Crystal & Space group & Theory & Remark & ΔE_mix vs. Cmmm ScTaO₄ and Cmmm ScNbO₄ [meV/atom] \\
\hline
Sc2TaNbO8 & Immm & B3LYP & doubtful: it includes the strain energy of another functional's geometry & -0.379 \\